DFT results

GGA-PBE gives InAlO3 in R3c a formation energy of -2.2 eV per atom. r²SCAN gives K3NaCu4Mo4N8 in I-4m2 a density of states within about 0.4 eV of the Fermi level of 0.515 states/eV per atom.